{"compound": "PbCu2SiSe4", "space_group": "P3121", "method": "r²SCANh", "ion-clamped dielectric constant": 8.40, "frequency of the lowest-lying optic mode at the zone centre [1/cm]": -15, "ω_max(Γ) with LO–TO splitting [1/cm]": 432}
{"compound": "Sr2SF2", "space_group": "P-3m1", "method": "PBE0", "ion-clamped dielectric constant": 2.95, "frequency of the lowest-lying optic mode at the zone centre [1/cm]": 102, "ω_max(Γ) with LO–TO splitting [1/cm]": 361}
{"compound": "GaV3O9", "space_group": "C2/c", "method": "r2SCAN", "ion-clamped dielectric constant": 3.82, "frequency of the lowest-lying optic mode at the zone centre [1/cm]": 39, "ω_max(Γ) with LO–TO splitting [1/cm]": 1054}
{"compound": "iron tungsten oxide (Fe4WO9)", "space_group": "P-1", "method": "HSE06, on the structure from r²SCAN+U", "ion-clamped dielectric constant": 5.99}
{"compound": "LaVO3 (lanthanum vanadite)", "space_group": "Pnma", "method": "HSE06, on the structure from r²SCAN+U", "ion-clamped dielectric constant": 5.11}
{"compound": "copper titanium niobium oxide (Cu2Ti3Nb2O12)", "space_group": "C2", "method": "HSE06", "ion-clamped dielectric constant": 4.51, "frequency of the lowest-lying optic mode at the zone centre [1/cm]": 14, "ω_max(Γ) with LO–TO splitting [1/cm]": 1008}
{"compound": "copper titanium tin oxide (Cu2Ti2SnO8)", "space_group": "C2/m", "method": "HSE06, on the structure from r²SCAN+U", "ion-clamped dielectric constant": 4.56}
{"compound": "erbium rhenium oxide (ErReO5)", "space_group": "C222_1", "method": "PBE0", "ion-clamped dielectric constant": 3.10, "frequency of the lowest-lying optic mode at the zone centre [1/cm]": 27, "ω_max(Γ) with LO–TO splitting [1/cm]": 1059}
{"compound": "sodium nickel titanium oxide (Na2NiTiO4)", "space_group": "Pbcm", "method": "HSE06, on the structure from r²SCAN+U", "ion-clamped dielectric constant": 3.83}
{"compound": "Mg8TiSn7N16", "space_group": "P1", "method": "r2SCAN", "ion-clamped dielectric constant": 5.46, "frequency of the lowest-lying optic mode at the zone centre [1/cm]": 88, "ω_max(Γ) with LO–TO splitting [1/cm]": 743}
{"compound": "scandium niobium oxide (ScNb3O6)", "space_group": "P6_3/mcm", "method": "r²SCANh", "ion-clamped dielectric constant": 8.97, "frequency of the lowest-lying optic mode at the zone centre [1/cm]": 86, "ω_max(Γ) with LO–TO splitting [1/cm]": 740}
{"compound": "Ca2Mg2CN4", "space_group": "R-3m", "method": "HSE06", "ion-clamped dielectric constant": 4.10, "frequency of the lowest-lying optic mode at the zone centre [1/cm]": 96, "ω_max(Γ) with LO–TO splitting [1/cm]": 2285}
{"compound": "NbHf5Ba5KO18", "space_group": "Pmmm", "method": "r2SCAN", "ion-clamped dielectric constant": 4.42, "lowest optical phonon frequency [1/cm]": 69, "ω_max(Γ) with LO–TO splitting [1/cm]": 825}
{"compound": "magnesium tantalum nitride (Mg2TaN3)", "space_group": "Cmc2_1", "method": "r2SCAN", "ion-clamped dielectric constant": 4.89, "frequency of the lowest-lying optic mode at the zone centre [1/cm]": 136, "ω_max(Γ) with LO–TO splitting [1/cm]": 871, "mean infrared-active phonon frequency [1/cm]": 450}
{"compound": "Tl2BiInSe4", "space_group": "R-3m", "method": "r2SCAN", "ion-clamped dielectric constant": 13.31, "lowest optical phonon frequency [1/cm]": 31, "ω_max(Γ) with LO–TO splitting [1/cm]": 188, "largest principal refractive index": 3.79, "mean Born effective charge Z* of indium [e]": 4.55}
{"compound": "tantalum vanadium oxide (TaVO5)", "space_group": "P4/n", "method": "r²SCAN+U", "ion-clamped dielectric constant": 4.97, "frequency of the lowest-lying optic mode at the zone centre [1/cm]": 72, "ω_max(Γ) with LO–TO splitting [1/cm]": 1028, "lowest IR-active phonon frequency [1/cm]": 176, "birefringence in the static limit": 2.15}